Computed values

MgO (Fm-3m), +2.25% shear strain between [001] and [110]
functional: CHGNet 0.3.0 (machine-learned potential)
strain energy: 1.328 meV per atom
σ_shear: 1.953 GPa